First-principles data

[rev-vdW-DF2] AlB₇P₈ (P6̄m2, hexagonal): hole effective mass (harmonic mean over directions) = 0.463 m₀
[r²SCAN] KSrCO₃F (P6̄m2, hexagonal), +4.5% strain applied along the [0001] axis (remark: doubtful): hole effective mass (harmonic mean over directions) = 1.936 m₀
[mBJ] MgZn2Se3 (Imm2): hole effective mass (harmonic mean over directions) = 0.490 m₀
[GGA-PBEsol] ordered In₀.₅Al₀.₅As₀.₅P₀.₅ (Pmm2, orthorhombic), biaxial ε∥ = -2%, (001) plane: hole effective mass (harmonic mean over directions) = 0.183 m₀, E_strain = 6.373 meV atom⁻¹, mean in-plane stress σ∥ (positive = tensile) = -2.094 GPa
[GGA-PBE] lead(II) zirconate (I4/m, tetragonal): hole effective mass (harmonic mean over directions) = 1.164 m₀
[GGA-PBE] ordered Cd₀.₂₅Hg₀.₂₅Zn₀.₅S (Cm, monoclinic): hole effective mass (harmonic mean over directions) = 0.287 m₀
[GGA-PBEsol] GaAl3P2As2 (Pm): hole effective mass (harmonic mean over directions) = 0.256 m₀
[GGA-PBE] ordered Ga₀.₅Al₁.₅O₃ (Cm, monoclinic): hole effective mass (harmonic mean over directions) = 3.453 m₀
[LDA (VWN)] cubic diamond (carbon), biaxial ε∥ = -2%, (001) plane: hole effective mass (harmonic mean over directions) = 0.337 m₀; vs observed: unstrained C (diamond, Fd-3m): hole mass = 1.1 m_e (300 K)
[GGA-PBE] caesium tetrabromozincate (Pnma, orthorhombic): hole effective mass (harmonic mean over directions) = 1.186 m₀
[rev-vdW-DF2] ScGe₂SbSe₅ (P3m1, trigonal) (remark: doubtful): hole effective mass (harmonic mean over directions) = 0.809 m₀
[GGA-PBE] Sc₂GaIn₃N₆ (Cm, monoclinic), biaxial ε∥ = -1%, (100) plane (remark: doubtful): hole effective mass (harmonic mean over directions) = 0.497 m₀
[GGA-PBE] ordered Sn₀.₅Si₀.₅O₂ (I4₁md, tetragonal), +1% strain applied along the [001] axis: hole effective mass (harmonic mean over directions) = 1.442 m₀, E_strain = 1.330 meV atom⁻¹, tension-positive uniaxial stress = 4.191 GPa
[GGA-PBEsol] ordered HfS₁.₆Se₀.₄ (P3̄m1, trigonal): hole effective mass (harmonic mean over directions) = 0.305 m₀
[PBE+D3(BJ)] HfPtS₄ (P2/m, monoclinic): hole effective mass (harmonic mean over directions) = 0.576 m₀
[r2SCAN+D3(BJ)] ordered Hf₀.₅Zr₀.₅SnS₄ (Pm, monoclinic), (001) biaxial strain, ε∥ = +2%, ε⊥ = 0: hole effective mass (harmonic mean over directions) = 0.680 m₀
[GGA-PBEsol] ordered SrHf₀.₅Ti₀.₅O₃ (Pmm2, orthorhombic), +1.5% [010]/[100] shear strain (remark: doubtful): hole effective mass (harmonic mean over directions) = 1.304 m₀
[GGA-PBEsol] ordered Ba₀.₅Sr₀.₅Zr₀.₅Ti₀.₅O₃ (Pmmm, orthorhombic): hole effective mass (harmonic mean over directions) = 1.230 m₀
[r2SCAN+rVV10] ordered PbZr₀.₅Ti₀.₅O₃ (Pmm2, orthorhombic), initial symmetry Pmm2 (remark: doubtful): hole effective mass (harmonic mean over directions) = 0.534 m₀
[GGA-PBEsol] corundum-type diindium trioxide (R3̄c, rhombohedral) (remark: doubtful): hole effective mass (harmonic mean over directions) = 1.601 m₀
[GGA-PBEsol] CaAl₂TiO₆ (P4/mmm, tetragonal): hole effective mass (harmonic mean over directions) = 0.604 m₀
[GGA-PBE] Mg₂ScGa₃O₈ (Cm, monoclinic), biaxial ε∥ = -0.75%, (001) plane (remark: doubtful): hole effective mass (harmonic mean over directions) = 1.937 m₀
[r²SCAN] ordered Zr₀.₅Ti₀.₅Se₂ (Pmmn, orthorhombic): hole effective mass (harmonic mean over directions) = 0.253 m₀
[r²SCAN] PbCd3S4 (R3m): hole effective mass (harmonic mean over directions) = 1.180 m₀